Calculated properties

* rhombohedral Sr2N (R-3m), +2.4% [0001] uniaxial strain, lateral dimensions fixed: GGA-PBEsol lowest optical-branch frequency at the BZ center (negative for an imaginary mode) 99.75 cm⁻¹
* TlScTe2 (R-3m): GGA-PBE lowest optical-branch frequency at the BZ center (negative for an imaginary mode) 40.73 cm⁻¹